Computed values

r²SCAN gives AsGa2Al2N5 in R3m a wavenumber of the lowest-lying optical phonon at the Brillouin zone centre (negative if imaginary) of -82.32 cm⁻¹.

r²SCAN predicts that SiGeO₄ in P1 (+1% biaxial strain in the (100) plane) has a longest Ge bond length in the first coordination shell of 1.744 Å and an out-of-plane strain normal to (100) of -0.195 %.